Simulation summary

Na2CdSnSe3S (space group P1) by r²SCAN → mean electronic relative permittivity 4.656, long-wavelength refractive index (mean over directions) 2.158